We ran r2SCAN on NbWMo4 (space group C2/m, no. 12) and found that its Nb 4d contribution to N(E_F) in states per eV per Nb atom is 0.41, its W 5d contribution to N(E_F) in states per eV per W atom is 0.39 and its Mo 4d contribution to N(E_F) in states per eV per Mo atom is 0.40.

We ran r2SCAN on Ca3Ga2Sn4 (space group C2/m, no. 12) and found that its Ca 3d contribution to N(E_F) in states per eV per Ca atom is 0.14, its Ga 4s contribution to N(E_F) in states per eV per Ga atom is 0.096, its Ga 4p contribution to N(E_F) in states per eV per Ga atom is 0.12, its Sn 5s contribution to N(E_F) in states per eV per Sn atom is 0.034 and its Sn 5p contribution to N(E_F) in states per eV per Sn atom is 0.18.